Simulation summary

[GGA-PBEsol] rhombohedral Cd5SSe2Te2 (space group R3m) (remark: doubtful): Hill shear modulus = 13.97 GPa, modulus of elasticity (Hill average) = 38.19 GPa, elastic tensor component C11 = 69.55 GPa, elastic tensor component C12 = 39.41 GPa, elastic tensor component C13 = 33.61 GPa, elastic tensor component C33 = 77.78 GPa
[GGA-PBEsol] ScAlO3 (space group Cm), -0.8% uniaxial strain along [100]: strain energy = 0.261 meV/atom, uniaxial tensile stress (negative in compression) = -1.024 GPa